First-principles data

crystal & symmetry & theory & mixing energy relative to Zn$_{2}$PBr and Zn$_{2}$PCl in the P3m1 structure [meV/atom] \\
\hline
trigonal Zn$_{6}$P$_{3}$Br$_{2}$Cl & P31m, trigonal & r²SCAN+D4+SOC & -0.416 \\